Formula & Space group & System & Method & Computed VBM–CBM gap [eV] \\
\hline
(0001)-oriented Sc$_{4}$Pd$_{2}$Al surface & R$\bar{3}$m & 22.0 Å slab & rev-vdW-DF2 & 0.0 \\